crystal; space group; method; result
trigonal HgAs2O6; P-31m; DFT-r2SCAN; "average Bader volume of Hg 17.8 Å^3; average Bader volume of As 5.9 Å^3; average Bader volume of O 12.3 Å^3"
Fe13Zn3; Amm2; DFT-r2SCAN; "average Bader volume of Fe 12.0 Å^3; average Bader volume of Zn 12.5 Å^3"